TiN(001)/a-HfO2/TiN(001) stack, model's 39 Ti atoms bonded to six N in the electrode in a stack by PBEsol on r²SCAN geometries (remark: atoms' shifts narrowly missed their lab check; one small model of the interface; the stack has a lower, rebuilt form) => average initial-state Ti 2p chemical shift from the mean binding energy in the electrode interior -0.09 eV, minimum initial-state contribution to the Ti 2p binding-energy shift, measured from the mean line inside the electrode -0.21 eV, maximum initial-state Ti 2p binding energy minus the mean value inside the electrode 0.04 eV
TiN(001)–monoclinic ZrO2(010)–TiN(001) sandwich structure, model's 36 Ti atoms bonded to six N in the electrode in a stack by PBEsol on r²SCAN geometries (remark: atoms' shifts narrowly missed their lab check; one small model of the interface; the stack has a lower, rebuilt form; the stack's own moments are left out) => average initial-state Ti 2p chemical shift from the mean binding energy in the electrode interior -0.10 eV, minimum initial-state contribution to the Ti 2p binding-energy shift, measured from the mean line inside the electrode -0.23 eV, maximum initial-state Ti 2p binding energy minus the mean value inside the electrode 0.04 eV
orthorhombic Hf0.5Zr0.5O2 capacitor with TiN(111) electrodes, model's 2 Ti atoms bonded to three N and one O in the electrode in a stack by PBEsol on r²SCAN geometries (remark: atoms' shifts narrowly missed their lab check; one small model of the interface; the stack's own moments are left out) => average initial-state Ti 2p chemical shift from the mean binding energy in the electrode interior -0.61 eV, minimum initial-state contribution to the Ti 2p binding-energy shift, measured from the mean line inside the electrode -0.67 eV, maximum initial-state Ti 2p binding energy minus the mean value inside the electrode -0.55 eV